First-principles data

In experiments on Ag2GeS3 (Cmc21), the formation enthalpy is -198 kJ/mol (298 K, EMF). PBE predicts that Ag₂GeS₃ (Cmc2₁) has a formation energy from the elements of -0.23 eV per atom.

r2SCAN gives HfNbGe (I4/mmm) a net magnetic moment μ of 0.00 μB per atom.